{"formula": "amorphous InGaZnO4 quenched at 3 K/ps", "case": "O atom (neighbours Zn at 1.91 Å (which has 4 O), Zn at 1.93 Å (4 O), In at 2.12 Å (5 O); H at 2.28 Å; 2.28 Å from the defect) at interstitial H (charge 0; as H on metal; nearest metals Zn at 1.7 Å, In at 2.4 Å, Ga at 2.5 Å, Ga at 2.6 Å and In at 3.0 Å)", "xc": "LAK on r2SCAN geometries", "remark": "a learned potential made the glass; this form is never the stable one in HSE06", "isotropic component of the ¹⁷O hyperfine tensor [MHz]": -50.0, "smallest-magnitude ¹⁷O A-tensor principal component [MHz]": -18.0, "¹⁷O hyperfine coupling Ayy (intermediate-magnitude principal value) [MHz]": -18.0, "¹⁷O hyperfine principal value (largest in magnitude) [MHz]": -113}
{"formula": "(2×2)-O/Ru(0001) (0.25 ML, hcp hollow)", "case": "surface O atom (bonded to 3 Ru, and to Hf of the adsorbate; 0.1 Å above the adsorbate-free surface's top heavy atom) beside intact adsorbed Hf(NMe2)4, areal coverage of 0.99 per square nanometer", "xc": "RPBE ΔSCF on r2SCAN+rVV10 geometries", "remark": "its lab check passed, but had no case like this", "O 1s core-level binding energy (CLBE, Fermi-level reference, aligned to one measured peak) [eV]": 530.51}